Formula & System & Method & Remark & Most-stable-site segregation energy, bulk CoSi2 same-site reference, negative when bound [eV] \\
\hline
S substituting for Si at the Σ3 (112)[1-10] symmetric tilt grain boundary in fluorite CoSi2 & 0.96 solute atoms per nm² & r2SCAN & not checked against measurements & -0.22 \\